Calculated properties

## formation of SiH2Cl and GeH3Cl from SiH2Cl2 and GeH3 via gas-phase abstraction
r2SCAN-D4//ωB97X-D3(BJ) results
ΔH_rxn at 298 K: 49.9 kJ mol⁻¹

## the gas-phase insertion GaF3 + SiHCl → Ga(SiHClF)F2
PW6B95-D3(BJ)//ωB97X-D3(BJ) results
ΔH_rxn at 298 K: -278.0 kJ mol⁻¹

## gas-phase oxidative addition NbHCp2 + SiH2Cl2 → NbH2(SiHCl2)Cp2
r2SCAN-D4//ωB97X-D3(BJ) results
remark: the same calculation in ωB97M-V missed its lab check on transition metals' reaction enthalpies
ΔH_rxn at 298 K: -162.4 kJ mol⁻¹

## gas-phase oxidative addition Rh(C2H4)Cp + PH3 → RhH(C2H4)(PH2)Cp
ωB97M-V//ωB97X-D3(BJ) results
remark: this method missed its lab check on transition metals' reaction enthalpies
ΔH_rxn at 298 K: -122.6 kJ mol⁻¹
Gibbs free energy change for the reaction at 100 °C and 1 bar: -65.0 kJ mol⁻¹
Gibbs free energy change for the reaction at 200 °C and 1 bar: -49.5 kJ mol⁻¹
Gibbs free energy change for the reaction at 300 °C and 1 bar: -34.1 kJ mol⁻¹
Gibbs free energy change for the reaction at 400 °C and 1 bar: -18.9 kJ mol⁻¹

## reaction of Ti(N(CH3)2)4 with SiH2Cl2 in the gas phase to give TiH(N(CH3)2)3 and SiHCl2N(CH3)2
PBE0-D3(BJ)//ωB97X-D3(BJ) results
remark: not checked against measurements
ΔH_rxn at 298 K: 21.7 kJ mol⁻¹

## oxidative addition Pt(CH3)2(g) + SiHCl3(g) → PtH(SiCl3)(CH3)2(g)
r2SCAN-D4//ωB97X-D3(BJ) results
remark: the same calculation in ωB97M-V missed its lab check on transition metals' reaction enthalpies; a species has a lower, rearranged form; the bond is only partly broken in the product
ΔH_rxn at 298 K: -110.5 kJ mol⁻¹

## gas-phase protolysis Cu(acac)2 + CH3CH(CH3)OH → Cu(CH3CH(CH3)O)(acac) + Hacac, Hacac: acetylacetone (enol), acac: acetylacetonate
PW6B95-D3(BJ)//ωB97X-D3(BJ) results
remark: the same calculation in ωB97M-V missed its lab check on transition metals' reaction enthalpies
ΔH_rxn at 298 K: 96.0 kJ mol⁻¹

## gas-phase formation of Sc(C2H5)Br2 and Al(C2H5)2Br from ScBr3 and Al(C2H5)3 via ligand exchange
r2SCAN-D4//ωB97X-D3(BJ) results
remark: not checked against measurements
ΔH_rxn at 298 K: 17.8 kJ mol⁻¹

## gas-phase ligand exchange MoH2Cp2 + Al(N(CH3)2)3 → MoH(N(CH3)2)Cp2 + AlH(N(CH3)2)2
r2SCAN-D4//ωB97X-D3(BJ) results
remark: not checked against measurements
ΔH_rxn at 298 K: 113.7 kJ mol⁻¹

## gas-phase reaction CH3CH2NH2 → C2H5 + NH2
PBE0-D3(BJ) results
remark: not checked against measurements
enthalpy of reaction at 298 K: 346.0 kJ mol⁻¹
entropy of reaction at 298 K and 1 bar: 178 J/(mol K)

## protolytic elimination of HCl from RhCl(CO)2 + PH3 to form Rh(PH2)(CO)2 in the gas phase
PBE0-D3(BJ)//ωB97X-D3(BJ) results
remark: the same calculation in ωB97M-V missed its lab check on transition metals' reaction enthalpies
ΔH_rxn at 298 K: 34.8 kJ mol⁻¹

## the gas-phase abstraction MoOCl3 + SiCl3 → MoOCl2 + SiCl4
r2SCAN-D4//ωB97X-D3(BJ) results
remark: the same calculation in ωB97M-V missed its lab check on transition metals' reaction enthalpies
ΔH_rxn at 298 K: -97.6 kJ mol⁻¹

## gas-phase formation of GaClF2 and SiF(CH3)3 from GaF3 and SiCl(CH3)3 via ligand exchange
CCSD(T)//ωB97X-D3(BJ) results
remark: not checked against measurements
ΔH_rxn at 298 K: -75.4 kJ mol⁻¹

## the gas-phase protolysis Nb(CH3)3Cl2 + HI → Nb(CH3)2Cl2I + CH4
CCSD(T)//ωB97X-D3(BJ) results
remark: the same calculation in ωB97M-V missed its lab check on transition metals' reaction enthalpies
ΔH_rxn at 298 K: -148.0 kJ mol⁻¹

## the gas-phase abstraction Nb(CH3O)5 + Cl → Nb(CH3O)4(HCHO) + HCl
PW6B95-D3(BJ)//ωB97X-D3(BJ) results
remark: the same calculation in ωB97M-V missed its lab check on transition metals' reaction enthalpies
ΔH_rxn at 298 K: -50.4 kJ mol⁻¹

## gas-phase ligand exchange NiCp(NO) + AlCl3 → NiCl(NO) + AlCpCl2
r2SCAN-D4//ωB97X-D3(BJ) results
remark: not checked against measurements; spin-contaminated
ΔH_rxn at 298 K: 113.3 kJ mol⁻¹

## gas-phase protolysis Ir(Me-amd)(CO)2 + HCl → IrCl(CO)2 + HMe-amd, HMe-amd: N,N'-dimethylacetamidine, Me-amd: N,N'-dimethylacetamidinate
PBE0-D3(BJ)//ωB97X-D3(BJ) results
remark: the same calculation in ωB97M-V missed its lab check on transition metals' reaction enthalpies
ΔH_rxn at 298 K: 65.2 kJ mol⁻¹

## reaction CuI + (CH3)2NNH2 → Cu(CH3N(CH3)NH) + HI in the gas phase
PW6B95-D3(BJ)//ωB97X-D3(BJ) results
remark: the same calculation in ωB97M-V missed its lab check on transition metals' reaction enthalpies
ΔH_rxn at 298 K: 151.8 kJ mol⁻¹

## gas-phase protolysis Pt(MeCp)(CH3)I2 + HI → Pt(MeCp)I3 + CH4
ωB97M-V//ωB97X-D3(BJ) results
remark: this method missed its lab check on transition metals' reaction enthalpies
ΔH_rxn at 298 K: -81.4 kJ mol⁻¹
Gibbs free energy change for the reaction at 100 °C and 1 bar: -76.7 kJ mol⁻¹
Gibbs free energy change for the reaction at 200 °C and 1 bar: -74.7 kJ mol⁻¹
Gibbs free energy change for the reaction at 300 °C and 1 bar: -72.6 kJ mol⁻¹
Gibbs free energy change for the reaction at 400 °C and 1 bar: -70.2 kJ mol⁻¹

## gas-phase reaction of IrCl(CO)3 with (CH3)2NNH2 to form Ir(CH3N(CH3)NH)(CO)3 by proton transfer and HCl elimination
r2SCAN-D4//ωB97X-D3(BJ) results
remark: the same calculation in ωB97M-V missed its lab check on transition metals' reaction enthalpies
ΔH_rxn at 298 K: 61.9 kJ mol⁻¹

## abstraction reaction SiH2I2 + Br → SiHI2 + HBr in the gas phase
ωB97M-V//ωB97X-D3(BJ) results
ΔH_rxn at 298 K: 8.6 kJ mol⁻¹
Gibbs free energy change for the reaction at 100 °C and 1 bar: -3.7 kJ mol⁻¹
Gibbs free energy change for the reaction at 200 °C and 1 bar: -7.0 kJ mol⁻¹
Gibbs free energy change for the reaction at 300 °C and 1 bar: -10.2 kJ mol⁻¹
Gibbs free energy change for the reaction at 400 °C and 1 bar: -13.5 kJ mol⁻¹

## formation of SiF3 and SiCl3F from SiF4 and SiCl3 via gas-phase abstraction
PBE0-D3(BJ)//ωB97X-D3(BJ) results
ΔH_rxn at 298 K: 39.6 kJ mol⁻¹

## protolytic elimination of HCl from YCl3 + CH3OH to form Y(CH3O)Cl2 in the gas phase
r2SCAN-D4//ωB97X-D3(BJ) results
remark: the same calculation in ωB97M-V missed its lab check on transition metals' reaction enthalpies
ΔH_rxn at 298 K: 29.6 kJ mol⁻¹

## bimolecular gas-phase addition step SiH2Cl2 + MoOCl3 → Mo(SiH2ClO)Cl4
ωB97M-V//ωB97X-D3(BJ) results
remark: not checked against measurements
ΔH_rxn at 298 K: -15.6 kJ mol⁻¹
Gibbs free energy change for the reaction at 100 °C and 1 bar: 52.6 kJ mol⁻¹
Gibbs free energy change for the reaction at 200 °C and 1 bar: 71.6 kJ mol⁻¹
Gibbs free energy change for the reaction at 300 °C and 1 bar: 90.5 kJ mol⁻¹
Gibbs free energy change for the reaction at 400 °C and 1 bar: 109.3 kJ mol⁻¹

## the gas-phase protolysis Ta(CH3)3Cl2 + N2H4 → Ta(NH2NH)(CH3)3Cl + HCl
PW6B95-D3(BJ)//ωB97X-D3(BJ) results
remark: the same calculation in ωB97M-V missed its lab check on transition metals' reaction enthalpies
ΔH_rxn at 298 K: 13.4 kJ mol⁻¹

## gas-phase abstraction Mo((CH3)3CN)2Cl2 + SiH3 → Mo((CH3)3CN)2Cl + SiH3Cl
PBE0-D3(BJ)//ωB97X-D3(BJ) results
remark: the same calculation in ωB97M-V missed its lab check on transition metals' reaction enthalpies
ΔH_rxn at 298 K: -35.8 kJ mol⁻¹

## the gas-phase ligand exchange TaF5 + SiCl(CH3)3 → TaClF4 + SiF(CH3)3
CCSD(T)//ωB97X-D3(BJ) results
remark: not checked against measurements
ΔH_rxn at 298 K: -10.4 kJ mol⁻¹

## protolytic elimination of HCl from BHCl2 + H2 to form BH2Cl in the gas phase
ωB97M-V//ωB97X-D3(BJ) results
ΔH_rxn at 298 K: 77.3 kJ mol⁻¹
Gibbs free energy change for the reaction at 100 °C and 1 bar: 69.0 kJ mol⁻¹
Gibbs free energy change for the reaction at 200 °C and 1 bar: 67.1 kJ mol⁻¹
Gibbs free energy change for the reaction at 300 °C and 1 bar: 65.3 kJ mol⁻¹
Gibbs free energy change for the reaction at 400 °C and 1 bar: 63.8 kJ mol⁻¹

## protolytic elimination of HI from MoI4 + CH3OH to form Mo(CH3O)I3 in the gas phase
CCSD(T)//ωB97X-D3(BJ) results
remark: the same calculation in ωB97M-V missed its lab check on transition metals' reaction enthalpies
ΔH_rxn at 298 K: 29.3 kJ mol⁻¹

## insertion Ta(CH3)3Cl2(g) + GeH2(g) → Ta(GeH2CH3)(CH3)2Cl2(g)
PW6B95-D3(BJ)//ωB97X-D3(BJ) results
remark: the same calculation in ωB97M-V missed its lab check on transition metals' reaction enthalpies
ΔH_rxn at 298 K: -167.3 kJ mol⁻¹

## gas-phase oxidative addition Pt(acac)2 + CH3CH2I → Pt(C2H5)(acac)2I, acac: acetylacetonate
ωB97M-V//ωB97X-D3(BJ) results
remark: this method missed its lab check on transition metals' reaction enthalpies
ΔH_rxn at 298 K: -27.4 kJ mol⁻¹
Gibbs free energy change for the reaction at 100 °C and 1 bar: 38.8 kJ mol⁻¹
Gibbs free energy change for the reaction at 200 °C and 1 bar: 57.4 kJ mol⁻¹
Gibbs free energy change for the reaction at 300 °C and 1 bar: 76.0 kJ mol⁻¹
Gibbs free energy change for the reaction at 400 °C and 1 bar: 94.5 kJ mol⁻¹

## protolytic elimination of HCl from InCl2F + HF to form InClF2 in the gas phase
ωB97M-V//ωB97X-D3(BJ) results
ΔH_rxn at 298 K: 55.9 kJ mol⁻¹
Gibbs free energy change for the reaction at 100 °C and 1 bar: 54.3 kJ mol⁻¹
Gibbs free energy change for the reaction at 200 °C and 1 bar: 53.8 kJ mol⁻¹
Gibbs free energy change for the reaction at 300 °C and 1 bar: 53.4 kJ mol⁻¹
Gibbs free energy change for the reaction at 400 °C and 1 bar: 52.8 kJ mol⁻¹